First-principles data

1. orthorhombic ordered PbSi0.25Ge0.75 (space group Pmm2): r2SCAN meta-GGA (remark: doubtful: two programs disagree under PBEsol) cell length c 15.96 Å
2. orthorhombic AlGa3P2Sb2 (space group Cmm2), +3% strain applied along the [001] axis: SevenNet-0 (machine-learned potential) lowest q = 0 optical phonon frequency ν_opt (minus sign if imaginary) 61.77 1/cm
3. monoclinic AuCuRb2Se2 (space group C2/m): DD-r2SCANH computed lowest direct band-gap energy E_dir 3.175 eV
4. tetragonal Au2Nb3 (space group I4/mmm), pressure: 3 GPa: HSEsol DOS near EF (about ±0.2 eV) 0.579 states/eV per atom
5. tetragonal Ba2IrO4 (space group I4/mmm): r2SCAN meta-GGA (remark: without LO-TO splitting) highest Γ-point phonon frequency 551 1/cm
6. hexagonal AlCuZr (space group P6_3/mmc): vdW-DF3-opt1 formation energy from the elements -0.39 eV/atom
7. trigonal Mg2N2Sr (space group P-3m1), under biaxial strain of +1% in the (0001) plane: DFT (PBEsol) (remark: without LO-TO splitting) highest Γ-point phonon frequency 481 1/cm
8. cubic PdPtScZn (space group F-43m): DFT-LDA average volume per atom 15.0 A^3/atom
9. ZnRhCuSi (space group F-43m): DFT (PBEsol) formation energy from the elements -0.18 eV/atom
10. triclinic AgBrI5Sr (space group P1): PET-OMAD-S (machine-learned potential) (remark: without LO-TO splitting) highest Γ-point phonon frequency 162 1/cm
11. tetragonal Ag2PbS4Sr (space group I-42m), +0.75% strain applied along the [100] axis: HSE06 hybrid DFT computed bandgap energy 0.00 eV
12. cubic AgAuMgTi (space group F-43m): rVV10 (remark: without LO-TO splitting) highest Γ-point phonon frequency 243 1/cm